DFT results

According to DFT (r2SCAN), NiMnF₆ [R3̄] has an E_f of -2.53 eV atom⁻¹.
According to DFT (r2SCAN), CsCo2S2 [I4/mmm] has an E_f of -0.72 eV atom⁻¹.
At the DFT (r2SCAN) level, Ca3Ga2Ge2 [Immm] shows a net magnetic moment μ of 0.00 μ_B/atom.
According to DFT (PBEsol), SmZn2Ga2 [I4/mmm] has an energy to promote an f electron to empty band states (Hubbard-I limit) of 5.7 eV.
According to DFT (r2SCAN), CuPt2O4 [P42/mmc] has a bulk elastic modulus of 218 GPa.
According to DFT (r2SCAN), LaPdZn [P6̄2m] has an E_f of -0.71 eV atom⁻¹.
At the r²SCAN+rVV10 level, TlCr(SeO₄)₂ [P3̄] shows a bulk elastic modulus of 34 GPa.
According to r²SCAN+U, Rb₄Ag₂Ti₃F₂₀ [I4̄m2] has a net magnetic moment μ of 0.00 μ_B/atom.
According to r²SCAN+rVV10, Li2CdCl4 [Pc] has a net magnetic moment μ of 0.00 μ_B/atom.
According to DFT (r2SCAN), Lu₃PS₃ [Pmmm] has a G of 48 GPa and a tensile modulus of 118 GPa.
At the DFT (r2SCAN) level, rocksalt barium telluride shows a net magnetic moment μ of 0.00 μ_B/atom.
At the DFT (PBE) level, Y₂(CN₂)₃ (yttrium carbodiimide) [C2/m] shows a net magnetic moment μ of 0.00 μ_B/atom.